Calculated properties

PET-OMAD-S (machine-learned potential) run on cristobalite-type GeO2 [P41212], shear strain of +2.4% between the [100] and [001] directions finished: elastic strain energy = 1.155 meV/atom, shear stress component = 1.038 GPa
r2SCAN run on Zn4Cd2STe2Se3 [Cm], (001) in-plane biaxial strain of -3% (remark: doubtful: two programs disagree under PBEsol) finished: elastic strain energy = 16.97 meV/atom
PET-OMat-S (machine-learned potential) run on AlIn5N4P2 [P3m1], +2% [11-20] uniaxial strain, lateral dimensions fixed finished: elastic strain energy = 2.708 meV/atom, uniaxial stress (+ tensile, − compressive) = 2.390 GPa
PET-OMat-S (machine-learned potential) run on MnY2S4 [Fd-3m], +2% axial strain in the [001] direction finished: elastic strain energy = 1.577 meV/atom, uniaxial stress (+ tensile, − compressive) = 1.093 GPa
SevenNet-l3i5 (machine-learned potential) run on MnFe5Ga4 [P4/mmm], +2.25% shear strain between [100] and [001] finished: elastic strain energy = 1.739 meV/atom, shear stress component = 2.000 GPa
MACE-MPA-0 (machine-learned potential) run on Mo3NbTa2 [I4/mmm], (001) in-plane biaxial strain of -2.25% finished: elastic strain energy = 29.55 meV/atom, average of the two in-plane principal stresses (tension taken as positive) = -12.72 GPa
PET-MAD-S 1.6 (machine-learned potential) run on dhcp Al [P63/mmc], +2.25% biaxial strain in the (0001) plane finished: elastic strain energy = 7.404 meV/atom, average of the two in-plane principal stresses (tension taken as positive) = 3.167 GPa
r²SCAN+D3(BJ) run on rhombohedral Sb2Te3 [R-3m], shear strain of +1.12% between the [1-100] and [0001] directions finished: elastic strain energy = 0.259 meV/atom, shear stress component = 0.220 GPa
r2SCAN run on Al4In2AsPSb4 [Cm], shear strain of +1.12% between the [001] and [010] directions finished: elastic strain energy = 0.370 meV/atom, shear stress component = 0.372 GPa
PBEsol run on ordered NiSi0.25Ge0.75 [Pm], (010) in-plane biaxial strain of +1.5% (remark: doubtful) finished: elastic strain energy = 3.157 meV/atom
MACE-MPA-0 (machine-learned potential) run on Pb3SnCo8Mn4 [Pm-3m], +0.8% axial strain in the [001] direction finished: elastic strain energy = 0.273 meV/atom, uniaxial stress (+ tensile, − compressive) = 0.762 GPa
PET-OMat-S (machine-learned potential) run on Al4RhCoIr [Amm2], (001) in-plane biaxial strain of -2% finished: elastic strain energy = 12.26 meV/atom, average of the two in-plane principal stresses (tension taken as positive) = -7.111 GPa
r²SCAN+D3(BJ) run on Sc2Si4O11 [P-1], +1.6% [100] uniaxial strain, lateral dimensions fixed finished: elastic strain energy = 2.034 meV/atom, uniaxial stress (+ tensile, − compressive) = 3.272 GPa
PET-OMat-S (machine-learned potential) run on Ti3Au5 [P4/mmm], +1.5% shear strain between [001] and [100] finished: elastic strain energy = 0.749 meV/atom, shear stress component = 0.929 GPa
PBEsol run on Ag3KRb2Sb2 [R-3m], (10-10) in-plane biaxial strain of +2% finished: elastic strain energy = 2.116 meV/atom, average of the two in-plane principal stresses (tension taken as positive) = 0.524 GPa
r²SCAN+D3(BJ) run on AgC4N3 [Ima2], (010) in-plane biaxial strain of -0.8% finished: elastic strain energy = 0.356 meV/atom, average of the two in-plane principal stresses (tension taken as positive) = -0.442 GPa